DFT results

According to HSE06 hybrid DFT, BaSr$_2$Si$_3$N$_6$ (P2$_1$/c, monoclinic) has a calculated smallest valence-to-conduction band separation at the same k-point of 4.11 eV. At the r2SCAN+rVV10 level, Sr$_4$PdO$_5$ (I4/m, tetragonal) shows a calculated smallest valence-to-conduction band separation at the same k-point of 1.06 eV.